Calculated properties

amorphous WO3 with 4.1 × 10¹⁴ OH/cm² (model of W native oxide), bis(tert-butylimido)bis(dimethylamido)molybdenum adsorbed, supercell area of 1.46 nm²
functional: transition-state theory on HSE06-D3(BJ)//r2SCAN+rVV10
remark: not checked against measurements; one patch of a glass that a learned potential made
k_B T² d ln k_des/dT for molecular desorption at 250 °C: 1.15 eV
log10 of the rate coefficient for molecular desorption in s⁻¹ at 150 °C: 8.0
log10 of the rate coefficient for molecular desorption in s⁻¹ at 250 °C: 10.7
log10 of the rate coefficient for molecular desorption in s⁻¹ at 350 °C: 12.4

bare TiN(100) slab, MoCl5 adsorbed on a full inhibitor layer of butanethiol (bound by BuSH → C4H9S* + ½ H2; 5.6 per nm²), less one molecule per cell,, supercell area of 1.78 nm²
functional: transition-state theory on r2SCAN+rVV10
remark: not checked against measurements; the adsorbed precursor is ionized, so this holds only at about one per cell; the reference layer relaxed to a lower form; with estimated vibrations
k_B T² d ln k_des/dT for molecular desorption at 400 °C: 1.02 eV
log10 of the prefactor of molecular desorption in s⁻¹ at 400 °C: 16.8
log10 of the rate coefficient for molecular desorption in s⁻¹ at 250 °C: 7.0
log10 of the rate coefficient for molecular desorption in s⁻¹ at 400 °C: 9.2
log10 of the rate coefficient for molecular desorption in s⁻¹ at 550 °C: 10.6

bare ruthenium(0001), hexafluoroacetylacetone (enol) adsorbed, supercell area of 1.01 nm²
functional: transition-state theory on optB88-vdW//r2SCAN+rVV10
remark: not checked against measurements
k_B T² d ln k_des/dT for molecular desorption at 250 °C: 2.20 eV
log10 of the rate coefficient for molecular desorption in s⁻¹ at 150 °C: -6.4
log10 of the rate coefficient for molecular desorption in s⁻¹ at 250 °C: -1.3
log10 of the rate coefficient for molecular desorption in s⁻¹ at 350 °C: 2.1
log10 of the rate coefficient for molecular desorption in s⁻¹ at 450 °C: 4.5

amorphous Ta2O5 with 4.7 OH per nm², bis(ethylcyclopentadienyl)ruthenium adsorbed on a full inhibitor layer of bis(dimethylamino)dimethylsilane (bound by SiMe2(NMe2)2 + H* → SiC4H12N* + C2H7N; 3.1 per nm²), less one molecule per cell,, 1.27 nm² cell
functional: transition-state theory on rev-vdW-DF2//r2SCAN+rVV10
remark: not checked against measurements; one patch of a glass that a learned potential made; the slab has a lower form; with estimated vibrations
k_B T² d ln k_des/dT for molecular desorption at 250 °C: 0.56 eV
log10 of the rate coefficient for molecular desorption in s⁻¹ at 150 °C: 11.6
log10 of the rate coefficient for molecular desorption in s⁻¹ at 250 °C: 12.9

beta-Si3N4 (0001) with 6.0 OH and 6.0 NH groups per nm², Mo(C6H6)2 adsorbed, supercell area of 1.50 nm²
functional: transition-state theory on r2SCAN+rVV10
remark: not checked against measurements; a structure isn't fully relaxed; the slab has a lower form
k_B T² d ln k_des/dT for molecular desorption at 250 °C: 0.58 eV
log10 of the prefactor of molecular desorption in s⁻¹ at 250 °C: 16.6
log10 of the rate coefficient for molecular desorption in s⁻¹ at 150 °C: 9.7
log10 of the rate coefficient for molecular desorption in s⁻¹ at 250 °C: 11.0
log10 of the rate coefficient for molecular desorption in s⁻¹ at 350 °C: 11.9
log10 of the rate coefficient for molecular desorption in s⁻¹ at 450 °C: 12.5

Cu2O(100) with 5.6 bridging OH per nm² (a model of copper's native oxide), tetraisopropoxohafnium adsorbed, 1.43 nm² cell
functional: transition-state theory on optB88-vdW//r2SCAN+rVV10
remark: not checked against measurements; crowded by its periodic images; includes a rearrangement of the surface
k_B T² d ln k_des/dT for molecular desorption at 250 °C: 1.72 eV
log10 of the rate coefficient for molecular desorption in s⁻¹ at 150 °C: 2.0
log10 of the rate coefficient for molecular desorption in s⁻¹ at 250 °C: 6.0
log10 of the rate coefficient for molecular desorption in s⁻¹ at 350 °C: 8.6
log10 of the rate coefficient for molecular desorption in s⁻¹ at 450 °C: 10.5

bare copper(111), (diisopropylamino)silane adsorbed, supercell area of 0.88 nm²
functional: transition-state theory on r2SCAN+rVV10
k_B T² d ln k_des/dT for molecular desorption at 250 °C: 1.23 eV
log10 of the prefactor of molecular desorption in s⁻¹ at 250 °C: 18.7
log10 of the rate coefficient for molecular desorption in s⁻¹ at 150 °C: 4.0
log10 of the rate coefficient for molecular desorption in s⁻¹ at 250 °C: 6.8
log10 of the rate coefficient for molecular desorption in s⁻¹ at 350 °C: 8.7
log10 of the rate coefficient for molecular desorption in s⁻¹ at 450 °C: 10.0

OH-terminated amorphous Al2O3 (7.2 OH nm⁻²), MoCl5 adsorbed on a full inhibitor layer of acetic acid (bound by AcOH + OH* → C2H3O2* + H2O; 5.4 per nm²), less one molecule per cell,, supercell area of 1.11 nm²
functional: transition-state theory on optB88-vdW//r2SCAN+rVV10
remark: not checked against measurements; one patch of a glass that a learned potential made; the reference layer relaxed to a lower form; the slab has a lower form; with estimated vibrations
k_B T² d ln k_des/dT for molecular desorption at 400 °C: 1.21 eV
log10 of the rate coefficient for molecular desorption in s⁻¹ at 250 °C: 7.7
log10 of the rate coefficient for molecular desorption in s⁻¹ at 400 °C: 10.3
log10 of the rate coefficient for molecular desorption in s⁻¹ at 550 °C: 12.0

bare molybdenum(110), tetrakis(dimethylamido)zirconium adsorbed, supercell area of 1.12 nm²
functional: transition-state theory on rev-vdW-DF2//r2SCAN+rVV10
remark: this method missed its lab check on desorption; crowded by its periodic images
k_B T² d ln k_des/dT for molecular desorption at 250 °C: 3.39 eV
log10 of the rate coefficient for molecular desorption in s⁻¹ at 150 °C: -16.9
log10 of the rate coefficient for molecular desorption in s⁻¹ at 250 °C: -9.2
log10 of the rate coefficient for molecular desorption in s⁻¹ at 350 °C: -4.0
log10 of the rate coefficient for molecular desorption in s⁻¹ at 450 °C: -0.2

OH-terminated amorphous TiO2 (4.1 OH nm⁻²), H2 adsorbed on a full inhibitor layer of acetylacetone (enol) (bound by Hacac + OH* → C5H7O2* + H2O; 2.0 per nm²), supercell area of 1.46 nm²
functional: transition-state theory on ωB97M-V//r2SCAN+rVV10
remark: r2SCAN+rVV10 missed its lab check on layers' densities and losses; one patch of a glass that a learned potential made
k_B T² d ln k_des/dT for molecular desorption at 250 °C: 0.07 eV
log10 of the rate coefficient for molecular desorption in s⁻¹ at 150 °C: 12.5
log10 of the rate coefficient for molecular desorption in s⁻¹ at 250 °C: 12.7
log10 of the rate coefficient for molecular desorption in s⁻¹ at 350 °C: 12.8
log10 of the rate coefficient for molecular desorption in s⁻¹ at 450 °C: 12.8

bare cobalt(0001), MoCl5 adsorbed on a full inhibitor layer of 3-hexyne (bound by hexyne → C6H9* + ½ H2; 3.4 per nm²), supercell area of 1.47 nm²
functional: transition-state theory on optB88-vdW//r2SCAN+rVV10
remark: not checked against measurements; each molecule is taken to wait as the bound ion; the adsorbed precursor is ionized, so this holds only at about one per cell; with estimated vibrations
k_B T² d ln k_des/dT for molecular desorption at 400 °C: 1.48 eV
log10 of the rate coefficient for molecular desorption in s⁻¹ at 250 °C: 2.6
log10 of the rate coefficient for molecular desorption in s⁻¹ at 400 °C: 5.8
log10 of the rate coefficient for molecular desorption in s⁻¹ at 550 °C: 7.8

amorphous MoO3 with an OH density of 4.1 nm⁻², as a model of native Mo oxide, HfCl4 adsorbed on a full inhibitor layer of (dimethylamino)trimethylsilane (bound by SiMe3(NMe2) + H* → SiC3H9* + C2H7N; 2.7 per nm²), less one molecule per cell,, supercell area of 1.46 nm²
functional: transition-state theory on ωB97M-V//r2SCAN+rVV10
remark: not checked against measurements; one patch of a glass that a learned potential made; with estimated vibrations
k_B T² d ln k_des/dT for molecular desorption at 250 °C: 1.18 eV
log10 of the rate coefficient for molecular desorption in s⁻¹ at 150 °C: 2.9
log10 of the rate coefficient for molecular desorption in s⁻¹ at 250 °C: 5.6
log10 of the rate coefficient for molecular desorption in s⁻¹ at 350 °C: 7.4

hydroxylated monoclinic ZrO2(-111) with 4.5 bridging OH nm⁻², tricarbonyl(trimethylenemethane)ruthenium adsorbed on a full inhibitor layer of butanal (bound by butanal + H* → C4H9O*; 3.0 per nm²), less one molecule per cell,, supercell area of 1.33 nm²
functional: transition-state theory on rev-vdW-DF2//r2SCAN+rVV10
remark: not checked against measurements; with estimated vibrations
k_B T² d ln k_des/dT for molecular desorption at 250 °C: 0.74 eV
log10 of the rate coefficient for molecular desorption in s⁻¹ at 150 °C: 9.5
log10 of the rate coefficient for molecular desorption in s⁻¹ at 250 °C: 11.2
log10 of the rate coefficient for molecular desorption in s⁻¹ at 350 °C: 12.3

OH-terminated amorphous SiO2 (4.1 OH nm⁻²), bis(cyclopentadienyl)dihydridomolybdenum adsorbed, supercell area of 1.45 nm²
functional: transition-state theory on r2SCAN+rVV10
remark: not checked against measurements; one patch of a glass that a learned potential made; the slab has a lower form
k_B T² d ln k_des/dT for molecular desorption at 250 °C: 1.12 eV
log10 of the prefactor of molecular desorption in s⁻¹ at 250 °C: 17.3
log10 of the rate coefficient for molecular desorption in s⁻¹ at 150 °C: 3.9
log10 of the rate coefficient for molecular desorption in s⁻¹ at 250 °C: 6.5
log10 of the rate coefficient for molecular desorption in s⁻¹ at 350 °C: 8.2
log10 of the rate coefficient for molecular desorption in s⁻¹ at 450 °C: 9.4

OH-terminated amorphous HfO2 (6.7 OH nm⁻²), pentanenitrile adsorbed, supercell area of 1.19 nm²
functional: transition-state theory on r2SCAN+rVV10
remark: not checked against measurements; one patch of a glass that a learned potential made
k_B T² d ln k_des/dT for molecular desorption at 250 °C: 1.07 eV
log10 of the prefactor of molecular desorption in s⁻¹ at 250 °C: 17.8
log10 of the rate coefficient for molecular desorption in s⁻¹ at 150 °C: 5.0
log10 of the rate coefficient for molecular desorption in s⁻¹ at 250 °C: 7.5
log10 of the rate coefficient for molecular desorption in s⁻¹ at 350 °C: 9.1
log10 of the rate coefficient for molecular desorption in s⁻¹ at 450 °C: 10.3

bare tungsten(110), (cyclopentadienyl)tris(dimethylamido)zirconium adsorbed, supercell area of 1.13 nm²
functional: transition-state theory on r2SCAN+rVV10
remark: crowded by its periodic images; the adsorbed molecule has a nearly broken bond
k_B T² d ln k_des/dT for molecular desorption at 250 °C: 4.39 eV
log10 of the prefactor of molecular desorption in s⁻¹ at 250 °C: 21.9
log10 of the rate coefficient for molecular desorption in s⁻¹ at 150 °C: -30.4
log10 of the rate coefficient for molecular desorption in s⁻¹ at 250 °C: -20.4
log10 of the rate coefficient for molecular desorption in s⁻¹ at 350 °C: -13.6
log10 of the rate coefficient for molecular desorption in s⁻¹ at 450 °C: -8.8

amorphous Si2N2O with 1.7 NH2, 3.4 OH and 3.4 NH per nm², MoF6 adsorbed, 1.18 nm² cell
functional: transition-state theory on ωB97M-V//r2SCAN+rVV10
remark: not checked against measurements; includes a surface proton's move; one patch of a glass that a learned potential made; the slab has a lower form
k_B T² d ln k_des/dT for molecular desorption at 250 °C: 1.05 eV
log10 of the rate coefficient for molecular desorption in s⁻¹ at 150 °C: 6.1
log10 of the rate coefficient for molecular desorption in s⁻¹ at 250 °C: 8.4
log10 of the rate coefficient for molecular desorption in s⁻¹ at 350 °C: 10.1
log10 of the rate coefficient for molecular desorption in s⁻¹ at 450 °C: 11.2